At the r2SCAN+rVV10 level, the reaction O-H* + ZrCp(NMe2)3 → O-Zr(C5H5)(NMe2)2* + HNMe2 (first ligand exchange) on hydroxylated wurtzite ZnO(0001) (5.6 bridging OH nm⁻²) (1.08 nm² cell) (remark: this method missed its lab check on barriers; other bonds change too; the path ends above the lowest product, and the step's own rise may be far lower; the polar slab has an unscreened field) shows an overall energy barrier including desorption (largest rise from any state to a later one) of 0.45 eV.
At the RPBE on r2SCAN geometries level, substitutional P on the Zr site in amorphous Cu<sub>50</sub>Zr<sub>50</sub> (mean over sites) (remark: not checked against measurements; a learned potential made the glass; only 1 site gave a value) shows an E<sub>sub</sub> with μ_P and μ_Zr set to the bulk elements of -0.55 eV.
At the r²SCAN level, wurtzite GaN with 16.7% Ca and 16.7% Si on the cation sublattice ((0001) film at +2% biaxial strain, one quasi-random Ga32Ca8Si8N48 cell, uniform polarization reversal through the layered hexagonal structure) (remark: the same calculation in r2SCAN+rVV10 missed its lab check; real films switch at far lower fields) shows a forward-switching intrinsic E<sub>c</sub>, from the steepest gradient of the energy–polarization path of 36.8 MV/cm and an ideal coercive field from the steepest point of the switching energy profile, backward of 38.7 MV/cm.
According to LAK on r2SCAN geometries, an O atom (bonded to 2 In and 2 Zn; to 2 In and 1 Zn without the defect; 2.47 Å from the defect) at interstitial H (charge -1; as H on metal; nearest metals In at 1.9 Å, In at 2.0 Å, Zn at 2.5 Å, Zn at 2.8 Å and In at 3.0 Å) in amorphous ternary oxide containing indium and zinc in a mole ratio of 2 to 1 (remark: such values missed their lab check; a learned potential made the glass; usually not the lowest form at this charge) has a ¹⁷O quadrupole coupling C_Q (eQV_zz/h) of 2.05 MHz.
According to HSE, a nearest-neighbor N<sub>i</sub>–Si<sub>Hf</sub> pair in baddeleyite-type HfO<sub>2</sub> (charge +2, spin 1/2, about C1 symmetry, nucleus: N with 2 O at 1.30 to 1.32 Å and 1 Si at 1.78 Å, part of the defect and with the most spin) has a p-projected spin magnetization within the atom's PAW sphere of 0.433 electrons.
According to PBEsol ΔSCF on r2SCAN+rVV10 geometries, a Cl atom (bonded to 3 Pt of the surface) of the adsorbed product of the step WCl5 → WCl4* + Cl* on bare Pt(111) surface (coverage 0.94 per nm²) (remark: its lab check passed, but had no case like this; the program warned about the relaxation's electronic state; the product may have lower forms) has a binding energy of the Cl 2p3/2 photoemission line (zero at the Fermi level, calibrated using one measured line) of 198.56 eV.
According to RPBE, a single Y atom adsorbed on Co(0001) has a nearest-neighbor Co distance at the saddle point of the minimum-barrier hop of 2.51 Å, an adatom height at the transition state of the easiest hop, relative to the clean surface's outermost atom of 2.09 Å, an atoms-in-molecules (AIM) charge at the saddle point of the minimum-barrier hop of 1.26 e and an absolute Hirshfeld spin moment of the adatom at the saddle point of the easiest hop of 0.40 μB.
At the HSE level, a Tc<sub>Ti</sub> center in tetragonal O<sub>3</sub>SrTi (charge +2, spin 1/2, about C1 symmetry, nucleus: Ti with 6 O at 1.89 to 2.01 Å, 3.94 Å from the atom with the most spin) (remark: hardly checked against measurements for such a metal; some of the distortion may be the host's own) shows an A<sub>iso</sub>(⁴⁷Ti) of 0.87 MHz and a ⁴⁷Ti anisotropic hyperfine coupling b (A∥ = a + 2b) of 0.07 MHz.
According to r2SCAN+rVV10, a single Al adatom on V(110) (remark: this method missed its lab check on metal adatoms; the slab's magnetism may be an artefact) has an E<sub>ad</sub>, free-atom reference (negative for exothermic adsorption) of -3.704 eV.
According to optB88-vdW//rev-vdW-DF2, HCO adsorbed on the Ir(111) surface with 1.2 preadsorbed EtCp ligands per nm² (1.61 nm² cell) (remark: the same calculation in rev-vdW-DF2 missed its lab check on clean surfaces; the clean surface's cell may differ in width) has a change in adsorbate binding energy from the clean surface (positive = weakened, negative = strengthened) of 0.07 eV.
According to harmonic transition-state theory on r2SCAN+rVV10//rev-vdW-DF2, the reaction of Al(N(CH<sub>3</sub>)<sub>2</sub>)2* with ZrBr<sub>4</sub>* to Al(N(CH<sub>3</sub>)<sub>2</sub>)2Br* + ZrBr<sub>3</sub>* on the Al-terminated (110) face of D023 ZrAl<sub>3</sub> (remark: the same calculation in rev-vdW-DF2 missed its lab check on barriers) has a lg(k<sub>f</sub>/s⁻¹) at 200 °C, site-normalised, unit coverages of 5.6, a lg(k<sub>f</sub>/s⁻¹) at 300 °C, site-normalised, unit coverages of 6.8, a lg(k<sub>f</sub>/s⁻¹) at 400 °C, site-normalised, unit coverages of 7.7 and a log10 of the reverse rate constant in s⁻¹ at 300 °C, per site at unit coverages of 10.2.
According to rev-vdW-DF2, the reaction Al(N(CH3)2)F2* → AlF2* + N(CH3)2* on Al-terminated NiAl(100) has an Al-N separation at the saddle point for the dissociating bond of 3.22 Å, a rigid-slab imaginary frequency at the first-order saddle point, given as a positive number of 99 cm⁻¹, a net Bader charge of the adsorbate at the transition state of -1.61 e and a zero-point energy contribution to the forward activation barrier of -0.07 eV.
At the r²SCAN level, an extra Ir atom in amorphous SiO2 with one OH group to six Si (charge 0, mean over cells) (remark: the glass is a bond-switching model) shows an atoms-in-molecules charge of Ir in the pre-migration state of 0.56 e, a total magnetic moment in the initial state of migration of 1 μB, a nearest-neighbor distance of Ir in the initial state of migration of 1.55 Å and a strain energy of the glass in the initial state of migration of 7.37 eV.
At the harmonic transition-state theory on r2SCAN+rVV10//rev-vdW-DF2 level, the reaction HCl* → Cl* + H* on Si-terminated Mo3Si(110) precovered with 11.8 N per nm² (1.35 nm² cell) (remark: the same calculation in rev-vdW-DF2 missed its lab check on clean surfaces' barriers; the surface itself rearranges; the layer rearranges into a lower form than its reference; an adsorbed state may be short-lived; the layer has a lower arrangement that the search missed; counts from the reactant's rearranged layer; the top may be too high, as its layer is in a higher form than the reactant's; may include a further rebuilding of the surface; the barrier may be far too high, as the top wasn't joined to the reactant; no saddle, as the path falls straight to the products) shows a log10 k<sub>fwd</sub> (s⁻¹) at 200 °C of 9.0, a log10 k<sub>fwd</sub> (s⁻¹) at 300 °C of 9.6 and a log10 k<sub>fwd</sub> (s⁻¹) at 400 °C of 10.0.
According to r2SCAN+rVV10, the reaction Ta-O + HBr → Ta-Br + H-O of one molecule with one Ta-O bond in amorphous Ta2O5 (at one 2.01 Å bond picked for a low transition state, with the attacked Ta bonded to 5 O, and the leaving O to 3 Ta at angles of 100° and 141° to the bond) (remark: barely checked against measurements; a learned potential made the glass; probably about 0.2 eV too low, to judge by coupled cluster on molecules; the search is unsure in glasses with a metal; the attacked bond doesn't fully break) has a ΔE‡ (relative to the separated gas molecule and glass) of 0.60 eV and an activation energy relative to the molecule's lowest-energy state next to the bond of 0.31 eV.
According to r²SCAN, a Ta<sub>Al</sub> center in α-Al<sub>2</sub>O<sub>3</sub> (net spin 0 μB at charge +2 and 1 μB at charge +1) (remark: this method missed its lab check) has a (2+/+) level relative to the valence band maximum of 3.72 eV and a (2+/+) level's depth below the conduction band minimum of 3.43 eV.
At the LAK on r2SCAN geometries level, an O atom (bonded to 2 In and 1 Zn; 3.85 Å from the defect) at an O vacancy holding one H (charge -1; as H on metal; the missing O was bonded to 4 In; nearest metals In at 1.8 Å, In at 1.9 Å, In at 2.1 Å, In at 2.8 Å and Ga at 3.7 Å) in amorphous indium gallium zinc oxide with an atomic ratio of In:Ga:Zn = 5:1:3 (remark: such values missed their lab check; a learned potential made the glass; it may ionize in a larger cell; metals trap two of the electrons, and in HSE06 such forms are almost never as stable as charge +1) shows a ¹⁷O quadrupole coupling C_Q (eQV_zz/h) of 2.77 MHz.
At the optB88-vdW//rev-vdW-DF2 level, the reaction MoCl5* → MoCl4* + Cl* on Mo(321) precovered with 7.2 CH3 per nm² (1.11 nm² cell) (remark: the same calculation in rev-vdW-DF2 missed its lab check on clean surfaces' barriers; the layer rearranges into a higher form than its reference, and a lower one may exist; the search may have missed a lower arrangement of the layer) shows an E<sub>TS</sub> − E<sub>IS</sub>, with the adsorbed reactant as initial state of 0.23 eV and a transition-state level on the energy profile, with the gas-phase reactant as zero of -2.29 eV.
According to HSE06 on r2SCAN geometries, an In atom (bonded to 6 O at 2.14 to 2.32 Å) in amorphous In-Ga oxide (In:Ga = 3:1) (defect-free, quenched sample 6) (remark: such values missed their lab check, which had only other elements; a learned potential made the glass) has a ¹¹⁵In nuclear quadrupole coupling constant (C_Q) of 133 MHz.
According to rev-vdW-DF2, Si<sub>3</sub>H<sub>8</sub>(ads) → SiH<sub>3</sub>SiH<sub>2</sub>(ads) + SiH<sub>3</sub>(ads) on iPr-dad-precovered Co/Si-terminated CoSi(100) (0.6 iPr-dad per nm²) (1.56 nm² cell, iPr-dad: 1,4-diisopropyl-1,4-diazabutadiene) (remark: this method missed its lab check on clean surfaces' barriers; the clean surface's value is doubtful; the clean surface's cell may differ in width) has a change in transition-state energy from the clean surface, with both energies relative to the gas of -0.07 eV.
According to r2SCAN+rVV10//rev-vdW-DF2, the step cyclo[C(CH<sub>3</sub>)(SiH<sub>3</sub>)CHCHCHCH]* → (C5H4CH3)* + SiH<sub>3</sub>* on Si-terminated ZrSi<sub>2</sub>(021) (axes c < a < b) (remark: not checked against measurements) has a reaction energy for separately adsorbed reactants and products of -1.12 eV.
According to r2SCAN+rVV10, CO on the clean WC(0001) surface, W-terminated (coverage 1.14 per nm², intact) has a shortest interfacial C-W bond, adsorbate C to substrate W of 1.97 Å, a shortest interfacial O-W bond, adsorbate O to substrate W of 2.33 Å and a largest adsorption-induced change in C-O bond length of 0.150 Å.
According to PBE0-D3(BJ)//ωB97X-D3(BJ), the exchange reaction Nb(CH<sub>3</sub>)<sub>3</sub>Cl<sub>2</sub>(g) + BH<sub>3</sub>(g) → NbH(CH<sub>3</sub>)<sub>2</sub>Cl<sub>2</sub>(g) + BH<sub>2</sub>CH<sub>3</sub>(g) (remark: not checked against measurements) has an enthalpy change of the reaction at 298 K of -27.8 kJ/mol.
At the r2SCAN+rVV10 level, the reaction SiH2(NHtBu)2 → SiH2(NHtBu)* + NHtBu* (dissociative adsorption) on clean Si(100) with a buckled-dimer p(2×2) reconstruction (1.18 nm² cell) shows a zero-point energy correction to the adsorption energy before reaction of 0.04 eV and a ZPVE correction to the reaction energy from separated reactants to the product of 0.00 eV.